Calculated properties

We ran HSE06 on r²SCAN+rVV10 geometries on an isolated slab with 8 metal-atom layers built from bulk ferroelectric Pca21 Hf₀.₅Zr₀.₅O₂ in the (101) orientation (each surface takes up 1 O as peroxide per 37 Å² cell, polar direction c, Hf and Zr ordered in alternate layers) (remark: not checked against measurements; it may have no barrier to the lower form; only metastable) and found that its vacuum level on the side the polarization points toward minus that on the opposite side is -2.36 eV.
We ran r²SCAN+rVV10 on an isolated slab with 8 metal-atom layers built from bulk ferroelectric Pca21 ZrO₂ in the (011) orientation (1×2 slab, polar c axis, 1 added F⁻ at the positive face and as many F on O sites at the negative face per 76 Å² cell) (remark: not checked against measurements; it may have no barrier to the lower form; only metastable) and found that its vacuum level on the side the polarization points toward minus that on the opposite side is -0.10 eV.
We ran LDA on r²SCAN+rVV10 geometries on an isolated slab with 5 metal-atom layers built from bulk ferroelectric Pca21 HfO₂ in the (111) orientation (polar axis along c, N-for-O substitution on the positive face and H⁺ adsorption on the negative face, 1 of each per 45 Å² cell) (remark: not checked against measurements; sensitive to the arrangement of H) and found that its vacuum level on the side the polarization points toward minus that on the opposite side is 0.47 eV.